AlHTe (Pmn21) by hybrid DFT (HSE06) => calculated min. direct gap 3.82 eV, crystal density 3.10 g/cm³, ΔE vs. competing phases 27 meV atom⁻¹
K2Ra2V3F12 (P3m1) by r²SCAN+U => crystal density 5.21 g/cm³, ΔE vs. competing phases 43 meV atom⁻¹
MoO3 (Pm) by r²SCAN+rVV10 => crystal density 4.57 g/cm³, ΔE vs. competing phases 44 meV atom⁻¹, atomisation energy per atom 5.69 eV atom⁻¹ [experimental value: MoO3 (Pnma): density = 4.632 g/cm³; MoO3 (rhombic, Pnma): cohesive energy = 5.5367 eV per atom (0 K)]
K8Cu3O8 (P-1) by DFT (r2SCAN) => formation energy from the elements -1.2 eV atom⁻¹
LaFe4P2 (P42/mnm) by DFT (r2SCAN) => maximum local magnetic moment 2.78 μ_B, net magnetization 1.17 T, unsigned degree of spin polarisation at EF 65 %, FM stabilisation energy against the most favourable competing order 36 meV per magnetic atom
NaLa(CO3)2 (Pmc21) by PBE0 => formation energy from the elements -2.2 eV atom⁻¹
UO3 (I4/mcm) by DFT (r2SCAN) => net magnetization 0.0 Bohr magnetons per atom
Co3ZnH (Pm-3m) by DFT (r2SCAN) => crystal density 8.62 g/cm³, ΔE vs. competing phases 99 meV atom⁻¹, atomisation energy per atom 3.51 eV atom⁻¹, N(EF) 0.91 per eV per atom